Q: What does PBEsol+D3(BJ) give for O (C2/m) (remark: doubtful)?
A: The average electron effective mass is 1.47 m0.

Q: What does r2SCAN meta-GGA give for Hg3Zn3S2Se4 (Cm)?
A: The average electron effective mass is 0.07 m0.

Task: estimate the DFT (PBEsol) result for Ga4Al2AsSb5 (C2) (-0.5% biaxial strain in the (001) plane).
Answer: average electron effective mass 0.04 m0

Task: estimate the r2SCAN+D3(BJ) result for C16H22S8 (P-1).
Answer: average electron effective mass 1.86 m0